First-principles data

r²SCAN predicts that Ru at the Σ7 (111) twist grain boundary in fcc Cu (substituting on the most open Cu site, one solute atom per 1.16 nm²) (remark: this method missed its lab check) has a dopant or impurity segregation energy, bulk Cu substitutional site as zero (negative if trapped) of 0.11 eV.